- orthorhombic Yb3Cu6Sn5 [Immm, no. 71]: DFT (r2SCAN) compression modulus 81 GPa